Calculated properties

3C-SiC (F-43m), Ta on Si's site, charge +1, no free-carrier scattering, 1e20 defects/cm³ by PBEsol (partly with r2SCAN force constants) + T-matrix and Boltzmann transport (remark: the same calculation in r2SCAN missed its lab check on dopants that give free carriers; the defect's scattering is probably a little low; from a small supercell, whose images affect the defect strongly) -> lattice thermal conductivity at 300 K (with only the defect's force-constant change) 305 W/(m K)
indium gallium zinc oxide (ZnInGaO4) (R3m, rhombohedral), Sb replacing Zn, ordered cell, q = +3, no phonon-electron scattering, n_def = 1e20 cm⁻³, isotropic average by r2SCAN + T-matrix and Boltzmann transport (remark: this method missed its lab check on dopants that give free carriers; the defect's scattering is probably a little low; the real, disordered material conducts heat much less well) -> lattice thermal conductivity at 300 K (free paths limited by boundaries to 20 nm) 4.55 W/(m K), lattice thermal conductivity at 300 K (free paths limited by boundaries to 100 nm) 7.33 W/(m K), lattice thermal conductivity at 300 K (free paths limited by boundaries to 1000 nm) 12.1 W/(m K)
monoclinic gallium oxide, As replacing O, O site with CN = 3 (two neighbors are tetrahedral Ga), charge state +1, carrier scattering omitted, direction-averaged by HSE06 (partly with r2SCAN force constants) + T-matrix and Boltzmann transport (remark: the same calculation in r2SCAN missed its lab check on dopants that give free carriers; the defect's scattering is probably a little low) -> lattice thermal conductivity at 300 K (1e17 defects/cm³) 16.2 W/(m K), lattice thermal conductivity at 300 K (1e18 defects/cm³) 16.2 W/(m K), lattice thermal conductivity at 300 K (1e19 defects/cm³) 15.6 W/(m K), lattice thermal conductivity at 300 K (1e20 defects/cm³) 12.5 W/(m K), lattice thermal conductivity at 300 K (1e21 defects/cm³) 6.92 W/(m K)
zinc-blende GaP (F-43m), O on P's site, charge +1, no free-carrier scattering, 1e20 defects/cm³ by HSE06 (partly with r2SCAN force constants) + T-matrix and Boltzmann transport (remark: the same calculation in r2SCAN missed its lab check on dopants that give free carriers; the defect's scattering is probably a little low) -> lattice thermal conductivity at 300 K (with only the defect's force-constant change) 36.2 W/(m K)
zinc-blende aluminum arsenide (F-43m, cubic), arsenic monovacancy (V_As), q = +1, defect density 1×10²⁰ cm⁻³, without phonon-carrier scattering by PBEsol (partly with r2SCAN force constants) + T-matrix and Boltzmann transport (remark: the same calculation in r2SCAN missed its lab check on dopants that give free carriers; the defect's scattering is probably a little low; a lower structure may have been missed; this charge state may not be the stable one; rough, as an atom is too loosely held to be harmonic) -> lattice thermal conductivity at 300 K (free paths limited by boundaries to 20 nm) 5.41 W/(m K), lattice thermal conductivity at 300 K (free paths limited by boundaries to 100 nm) 8.97 W/(m K), lattice thermal conductivity at 300 K (free paths limited by boundaries to 1000 nm) 11.8 W/(m K)
zinc-blende BP (F-43m), As on B's site, charge +2, no free-carrier scattering, 1e20 defects/cm³ by PBEsol (partly with r2SCAN force constants) + T-matrix and Boltzmann transport (remark: the same calculation in r2SCAN missed its lab check on dopants that give free carriers; from a small supercell, whose images affect the defect strongly) -> lattice thermal conductivity at 300 K (with only the defect's mass change) 171 W/(m K), lattice thermal conductivity at 300 K (with only the defect's force-constant change) 342 W/(m K)
α-alumina, Si at an interstitial site, defects of charge +4 at 1×10²⁰ cm⁻³, no scattering by free electrons or holes, mean over crystal directions by PBEsol (partly with r2SCAN force constants) + T-matrix and Boltzmann transport (remark: the same calculation in r2SCAN missed its lab check on dopants that give free carriers; the defect's scattering is probably a little low) -> lattice thermal conductivity at 300 K (free paths limited by boundaries to 20 nm) 9.36 W/(m K), lattice thermal conductivity at 300 K (free paths limited by boundaries to 100 nm) 14.5 W/(m K), lattice thermal conductivity at 300 K (free paths limited by boundaries to 1000 nm) 21.6 W/(m K)
carbon (C) (Fd-3m, cubic), substitutional Pd, net charge: +1, unpaired electrons: 1, free-carrier scattering omitted by HSE06 (partly with r2SCAN force constants) + T-matrix and Boltzmann transport (remark: the same calculation in r2SCAN missed its lab check on dopants that give free carriers; leaves out scattering by the defect's spin or reorientation; rough, as its spin state depends on the k-points) -> lattice thermal conductivity at 300 K (1e17 defects/cm³) 2590 W/(m K), lattice thermal conductivity at 300 K (1e18 defects/cm³) 2360 W/(m K), lattice thermal conductivity at 300 K (1e19 defects/cm³) 1470 W/(m K), lattice thermal conductivity at 300 K (1e20 defects/cm³) 436 W/(m K)